DFT results

ion-pair production in the gas phase (e + TeOCl₂ → TeCl₂⁺ + O⁻ + e) / CCSD(T)//ωB97X-D3(BJ) (remark: not checked against measurements) / thermochemical onset at 0 K 11.20 eV
ion-pair production in the gas phase (e + SiHFCl → SiHCl⁺ + F⁻ + e) / PBE0-D3(BJ)//ωB97X-D3(BJ) (remark: not checked against measurements) / thermochemical onset at 0 K 10.92 eV